Simulation summary

The reaction O-ZnMe* + H → O-Zn(CH2)* + H2 (hydrogen abstraction by a radical; following O-H* + ZnMe2 → O-ZnMe* + CH4; the grafted Zn is bonded to one O of the surface) on SiO2(101) surface (α-cristobalite) bearing 4.9 OH/nm² as single silanols (A = 1.63 nm² per surface cell) was studied in transition-state theory on ωB97M-V//r2SCAN+rVV10 with a CCSD(T) cluster correction (remark: not checked against measurements), where its log10 of the rate of crossing the barrier in s⁻¹ (from the gas at 1 Torr, per free site, 100 °C) equals 0.2, its log10 of the rate of crossing the barrier in s⁻¹ (from the gas at 1 Torr, per free site, 200 °C) equals 1.1, its log10 of the rate of crossing the barrier in s⁻¹ (from the gas at 1 Torr, per free site, 300 °C) equals 1.7 and its log10 of the rate of crossing the barrier in s⁻¹ (from the gas at 1 Torr, per free site, 400 °C) equals 2.2.